We ran r²SCAN+SOC on a 2D slab of ZrSnS4 (space group #8) (4L) and found that its E_vac − E_VBM is 6.9 eV.
When the BaCuPS4(100) surface (space group #82) (film thickness 16.9 Å) is calculated with PBEsol, the E_vac − E_VBM is 4.9 eV.
When the KCO2H(100) surface (space group #63) (film thickness 11.7 Å) is calculated with HLE17, the E_vac − E_VBM is 8.7 eV.
We ran HSE06 on the BaAs2P(001) surface (space group #12) (film thickness 4.5 Å) and found that its E_vac − E_VBM is 2.6 eV.
We ran LDA on the (010) surface of CaLaCuTe3 (space group P21/m) (6.4 Å film) and found that its E_vac − E_VBM is 4.3 eV.
We ran HSE06 on the TiVO4(100) surface (space group #51) (film thickness 3.8 Å) and found that its E_vac − E_VBM is 6.2 eV.
When the Hg3ZnSe2Te2(11-20) surface (space group #160) (film thickness 4.4 Å) is calculated with HISS, the E_vac − E_VBM is 6.0 eV.
We ran PBEsol on the Sr3SiO(100) surface (space group #62) (film thickness 7.1 Å) and found that its E_vac − E_VBM is 2.0 eV.
We ran SOGGA on the NiTaO4(110) surface (space group #109) (film thickness 4.6 Å) and found that its E_vac − E_VBM is 7.0 eV.
We ran MS0 on the (100) surface of Ba2AgSbO6 (space group I4/m) (5.6 Å film) and found that its E_vac − E_VBM is 5.4 eV.
We ran HSE06 on the Ba6PtAs2(010) surface (space group #12) (film thickness 4.6 Å) and found that its E_vac − E_VBM is 2.3 eV.
We ran LAK on the Rb4OBr2(001) surface (space group #139) (film thickness 8.5 Å) and found that its E_vac − E_VBM is 2.4 eV.
We ran HSEsol on the (11-20) surface of RbCrSe2 (space group P-3m1) (5.7 Å film) (remark: doubtful: the run may have ended in a false, metastable or unconverged electronic or spin state) and found that its E_vac − E_VBM is 4.0 eV.
When the Ge4Si(101) surface (space group #141) (H-terminated 11.8 Å slab) is calculated with r²SCAN+rVV10+SOC, the E_vac − E_VBM is 4.5 eV.
When the B3PAsSb(010) surface (space group #8) (film thickness 3.4 Å) is calculated with PBEsol+D3(BJ), the E_vac − E_VBM is 5.2 eV.
When the (010) surface of CaZrO3 (space group Cmcm) (5.2 Å film) is calculated with r²SCAN+D3(BJ), the E_vac − E_VBM is 3.3 eV.
We ran HISS on the HfSi2C3(100) surface (space group #44) (film thickness 4.8 Å) and found that its E_vac − E_VBM is 4.8 eV.
We ran HISS on a 2D slab of HPbOI (space group #12) (1L nanosheet) and found that its E_vac − E_VBM is 6.5 eV.
We ran r2SCAN on the LiScAuAl(110) surface (space group #216) (film thickness 4.5 Å) and found that its E_vac − E_VBM is 3.5 eV.
When the (110) surface of antifluorite Mg2Ge (space group Fm-3m) (6.7 Å film) is calculated with HSE06, the E_vac − E_VBM is 4.2 eV.
We ran r²SCAN+D3(BJ)-ATM on the (110) surface of CdHgTe2 (space group I-42d) (13.8 Å film) and found that its E_vac − E_VBM is 5.3 eV.
When the Y2Cu2O5(010) surface (space group #12) (film thickness 5.8 Å) is calculated with HSE06 (remark: doubtful: this k-mesh is coarse for a metal), the E_vac − E_VBM is 4.5 eV.
When the Li2AcBS4(100) surface (space group #121) (film thickness 15.8 Å) is calculated with PBEsol, the E_vac − E_VBM is 6.0 eV.
When a (100) surface slab of KNa2VO4 (roughly 14 angstroms thick, using the ordered phase's crystallographic axes, outermost oxygen atoms replaced by sulfur) is calculated with r2SCAN, the E_vac − E_VBM is 6.7 eV.